First-principles data

We ran DFT-r2SCAN on NaGdSe2O8 in P-1, No. 2 and found that its calculated least direct gap is 4.45 eV.
When AgCuBa3 in C2/m, No. 12 is calculated with r²SCAN+rVV10, the shear modulus is 8.0 GPa, the Young's modulus is 20.1 GPa, the Poisson ratio is 0.26, the density is 4.73 g/cm³, the hydrostatic bulk modulus is 13.3 GPa and the universal anisotropy index is 0.51.
When Ga2Ni3Y in P6/mmm, No. 191 is calculated with DFT-r2SCAN, the states at the Fermi level is 0.50 per eV per atom.
When Ce3NaRb3S8 in R-3m, No. 166 is calculated with r²SCAN+rVV10, the electrons per atom (filled shells, Rb 4p) is 6.0, the band centre from the valence band top (filled shells, Rb 4p) is -10.26 eV, the electrons per atom (filled shells, Ce 5d) is 2.1, the electrons per atom (filled shells, Ce 4f) is 1.0, the band centre from the valence band top (filled shells, Ce 4f) is -0.76 eV and the electrons per atom (filled shells, S 3p) is 4.7.
We ran r²SCAN+rVV10 on Rb3Pb2NpSe6 in C2/m and found that its sizes of spin moments (with spin-orbit coupling, Np) is 2.76 μB and its net spin moment (with spin-orbit coupling) is 2.47 μB per formula unit.
We ran DFT-r2SCAN on Y2PtGa10 in I4/mmm and found that its mean Bader basin volume (Y) is 17.6 Å³, its mean Bader basin volume (Pt) is 22.8 Å³ and its mean Bader basin volume (Ga) is 18.7 Å³.
We ran DFT-r2SCAN on InZrHf2C in P4/mmm, No. 123 and found that its states at Fermi level with spin-orbit coupling is 0.48 per eV per atom.
We ran r²SCAN+rVV10 shifted to the HSE06 gap on BaSe2 in I41/amd and found that its refractive index at 589 nm (across c) is 2.62 and its refractive index at 589 nm (along c) is 3.22.
When TlGeVBr6 in P312, No. 149 is calculated with DFT-HSE06, the sizes of the largest moments within atomic spheres (V) is 1.86 μB.
We ran DFT-r2SCAN on Os2LaSi2 in I4/mmm, No. 139 and found that its wavelength (dip in reflectance) is 630 nm and its reflectance (dip in reflectance) is 35 %.
When CuRhZr4 in I422, No. 97 is calculated with DFT-r2SCAN, the interband ε2 (0.5 eV) is 133, the interband ε2 (0.75 eV) is 87, the interband ε2 (1 eV) is 58, the interband ε2 (1.25 eV) is 38, the interband ε2 (1.5 eV) is 30 and the interband ε2 (2 eV) is 22.
When NiRh4Zn2Sn in P4/mmm is calculated with DFT-r2SCAN, the permittivity at 633 nm (ε1) is -1.6 and the permittivity at 633 nm (ε2) is 25.
We ran r²SCAN shifted to the HSE06 gap on AlPSeS3 in P1, No. 1 and found that its refractive index at 589 nm (at 25° from c) is 2.32, its refractive index at 589 nm (at 45° from b) is 2.39 and its refractive index at 589 nm (at 44° from a) is 2.42.
We ran DFT-r2SCAN on MnNi7As2 in I4/mmm and found that its log moment slope with log volume is 1.52 and its hydrostatic bulk modulus is 169 GPa.
We ran r²SCAN+rVV10 shifted to the HSE06 gap on BaLa2MnSe5 in I4/mcm and found that its calculated onset above band gap is 0.49 eV, its onset of direct absorption at 10 per μm is 2.83 eV, its direct absorption at 589 nm is 0.79 per μm and its efficiency of an ideal solar cell 0.5 μm thick by direct absorption is 15.7 %.
We ran DFT-r2SCAN on OsCa3N3 in P6_3/m, No. 176 and found that its electrons outside the atoms per formula unit is 0.07.
When CrCoKF6 in P-1, No. 2 is calculated with r²SCAN+U, the effective density of valence states at 300 K is 1.9e+21 per cm³, the distance to the next valence band of its spin is 0.14 eV and the distance to the valence top of the other spin is 0.01 eV.
When NiSc2As2 in P6_3/mmc, No. 194 is calculated with DFT-r2SCAN, the electrons per atom (filled shells, Sc 3d) is 1.8, the band centre from the Fermi level (filled shells, Sc 3d) is -2.63 eV, the electrons per atom (filled shells, Ni 3d) is 8.9, the band centre from the Fermi level (filled shells, Ni 3d) is -1.93 eV, the electrons per atom (filled shells, As 4s) is 1.6 and the band centre from the Fermi level (filled shells, As 4s) is -11.49 eV.
When Ir2Ni3Sr in Cmcm, No. 63 is calculated with DFT-r2SCAN, the volume is 16.8 Å³/atom.
When Pt3Co2 in I4/mmm, No. 139 is calculated with DFT-r2SCAN, the sizes of spin moments (with spin-orbit coupling, Co) is 2.22 μB, the sizes of spin moments (with spin-orbit coupling, Pt) is 0.34 μB and the net spin moment (with spin-orbit coupling) is 5.21 μB per formula unit.
When Zn2Au9MgCa2 in C222, No. 21 is calculated with DFT-r2SCAN, the volume is 18.9 Å³/atom.
When Sr2FeIr in R3m is calculated with r²SCAN+rVV10, the elastic constant (C11) is 85.4 GPa, the elastic constant (C12) is 36.7 GPa, the elastic constant (C13) is 10.0 GPa, the elastic constant (C33) is 33.2 GPa, the elastic constant (C44) is 4.5 GPa and the elastic constant (C14) is 1.5 GPa.
When Pd2CaAs2 in I4/mmm, No. 139 is calculated with DFT-r2SCAN, the plasma frequency is 4.98 eV, the rms Fermi velocity is 7.13 ×10⁵ m/s, the resistivity times mean free path is 14.4 ×10⁻¹⁶ Ω m², the lowest plasma frequency is 4.42 eV, the highest plasma frequency is 5.93 eV and the resistivity times mean free path along best axis is 10.6 ×10⁻¹⁶ Ω m².
When KTc(SO4)2 in R-3 is calculated with DFT-r2SCAN, the energy of formation is -1.58 eV/atom.
We ran r²SCAN+U on CrNbO4 in I-4m2 and found that its site moments (Cr) is 2.45 μB and its site moments (Nb) is 0.03 μB.
We ran DFT-r2SCAN on Ga12FeHo4 in Im-3m, No. 229 and found that its shear modulus is 56.1 GPa, its Young's modulus is 138 GPa, its Poisson ratio is 0.23, its density is 8.39 g/cm³, its hydrostatic bulk modulus is 85.4 GPa and its universal anisotropy index is 0.00.
When IrLa in Cmcm, No. 63 is calculated with DFT-r2SCAN, the shear modulus is 23.3 GPa, the Young's modulus is 64.4 GPa, the Poisson ratio is 0.39, the density is 11.5 g/cm³, the hydrostatic bulk modulus is 92.8 GPa and the universal anisotropy index is 0.73.
When Ni9ScCa2 in R-3m, No. 166 is calculated with DFT-r2SCAN, the mean Bader charge (Ca) is 1.25 e, the mean Bader charge (Sc) is 1.66 e and the mean Bader charge (Ni) is -0.46 e.
When Sn2Pd5Rh in Pbam, No. 55 is calculated with DFT-r2SCAN, the energy of formation is -0.42 eV/atom.
We ran DFT-r2SCAN on Ti2Ni4GaAl in P-3m1 and found that its volume is 13.0 Å³/atom.
We ran DFT-r2SCAN on ZnBa3Sb2O9 in P6_3/mmc, No. 194 and found that its electrons per atom (filled shells, Ba 5p) is 5.9, its band centre from the valence band top (filled shells, Ba 5p) is -10.48 eV, its electrons per atom (filled shells, Zn 3d) is 10, its band centre from the valence band top (filled shells, Zn 3d) is -3.95 eV, its electrons per atom (filled shells, Sb 5s) is 0.7 and its band centre from the valence band top (filled shells, Sb 5s) is -7.58 eV.
We ran DFT-r2SCAN on Ga2CuZr in P4/mmm, No. 123 and found that its field gradient Vzz (Zr) is 1.67 ×10²¹ V/m², its field gradient's asymmetry (Zr) is 0.00, its quadrupole coupling size (Zr) is 7.09 MHz, its highest NQR line (Zr) is 2.13 MHz, its field gradient Vzz (Cu) is 2.52 ×10²¹ V/m² and its field gradient's asymmetry (Cu) is 0.00.